Computed values

crystal; space group; functional; hydrostatic pressure coefficient of the energy gap [meV/GPa]; theoretical slope of E_g versus the natural logarithm of volume [eV]; theoretical hydrostatic deformation potential of the lowest direct gap (dE/d ln V) [eV]; d ln M/d ln V; bulk modulus (K) [GPa]
BaMnO(BO₃); Pnma; r2SCAN+U; -18.2; 1.66; 1.66; 0.13; 91.4